## Be2Si2AsP3 in C2
Boltzmann equation in the hybrid HSE06 results
coherence fraction κC/κL at 300 K (HSE06, BTE): 0.00 %
max/min LTC anisotropy at 300 K (DFT-HSE06 + BTE): 1.07
lattice thermal conductivity along the least conductive direction at 300 K (BTE, HSE06): 88.00 W/(m·K)
HSE06 mean relative line width of the phonon modes at 300 K from the Peierls-Boltzmann equation: 0.20 %
orientation-averaged phonon thermal conductivity at 300 K calculated with the HSE06 hybrid functional: 90.1 W/(m·K)

## K2NaBP2 in C2/m
Boltzmann equation in the hybrid HSE06 results
coherence fraction κC/κL at 300 K (HSE06, BTE): 26.16 %
max/min LTC anisotropy at 300 K (DFT-HSE06 + BTE): 1.46
lattice thermal conductivity along the least conductive direction at 300 K (BTE, HSE06): 0.68 W/(m·K)
HSE06 mean relative line width of the phonon modes at 300 K from the Peierls-Boltzmann equation: 4.81 %
orientation-averaged phonon thermal conductivity at 300 K calculated with the HSE06 hybrid functional: 0.86 W/(m·K)

## Sr2ZnS3 in Pnma
Boltzmann equation in the hybrid HSE06 results
coherence fraction κC/κL at 300 K (HSE06, BTE): 11.46 %
max/min LTC anisotropy at 300 K (DFT-HSE06 + BTE): 2.05
phonon thermal conductivity κph at 300 K in the direction of poorest heat conduction, calculated with HSE06: 1.28 W/(m·K)
HSE06 mean relative line width of the phonon modes at 300 K from the Peierls-Boltzmann equation: 2.29 %
direction-averaged lattice thermal conductivity κ_lat at 300 K from the HSE06 phonon BTE: 1.77 W/(m·K)

## trigonal magnesium arsenide
Boltzmann equation in the hybrid HSE06 results
coherence fraction κC/κL at 300 K (HSE06, BTE): 11.10 %
max/min LTC anisotropy at 300 K (DFT-HSE06 + BTE): 1.15
lattice thermal conductivity along the least conductive direction at 300 K (BTE, HSE06): 1.83 W/(m·K)
HSE06 mean relative line width of the phonon modes at 300 K from the Peierls-Boltzmann equation: 4.92 %
orientation-averaged phonon thermal conductivity at 300 K calculated with the HSE06 hybrid functional: 1.93 W/(m·K)

## monoclinic Sr₂Ru₃O₈ in C2/m
Boltzmann equation in the hybrid HSE06 results
coherence fraction κC/κL at 300 K (HSE06, BTE): 3.44 %
HSE06 mean relative line width of the phonon modes at 300 K from the Peierls-Boltzmann equation: 1.50 %

## antifluorite magnesium silicide
Boltzmann equation in the hybrid HSE06 results
coherence fraction κC/κL at 300 K (HSE06, BTE): 1.22 %
max/min LTC anisotropy at 300 K (DFT-HSE06 + BTE): 1.00
lattice thermal conductivity along the least conductive direction at 300 K (BTE, HSE06): 11.63 W/(m·K)
HSE06 mean relative line width of the phonon modes at 300 K from the Peierls-Boltzmann equation: 1.54 %
direction-averaged lattice thermal conductivity κ_lat at 300 K from the HSE06 phonon BTE: 11.63 W/(m·K)
directionally averaged HSE06 κL at 300 K with 20 nm grains: 5.09 W/(m·K)
experiment: thermal conductivity = 7.78 W/(m K) (300 K)

## orthorhombic Sc₂GaTe in Cmcm
Boltzmann equation in the hybrid HSE06 results
coherence fraction κC/κL at 300 K (HSE06, BTE): 2.00 %
HSE06 mean relative line width of the phonon modes at 300 K from the Peierls-Boltzmann equation: 1.00 %

## tetragonal Ga₃AlP₄ in I4̄2m
Boltzmann equation in the hybrid HSE06 results
coherence fraction κC/κL at 300 K (HSE06, BTE): 0.19 %
max/min LTC anisotropy at 300 K (DFT-HSE06 + BTE): 1.01
lattice thermal conductivity along the least conductive direction at 300 K (BTE, HSE06): 58.31 W/(m·K)
HSE06 mean relative line width of the phonon modes at 300 K from the Peierls-Boltzmann equation: 0.58 %
orientation-averaged phonon thermal conductivity at 300 K calculated with the HSE06 hybrid functional: 58.47 W/(m·K)